Simulation summary

Within DFT-HSE06, Mg4TeS3O16 (P-43m) (remark: doubtful: it includes the strain energy of another functional's geometry) is found to have an energy of mixing from MgSO4 and MgTeO4 in the F-43m structure of 12.94 meV/atom.
Within DFT-HSE06, Mg₄Te₃SO₁₆ (P4̄3m, cubic) (remark: doubtful: it includes the strain energy of another functional's geometry) is found to have an energy of mixing from MgSO4 and MgTeO4 in the F-43m structure of 10.23 meV/atom.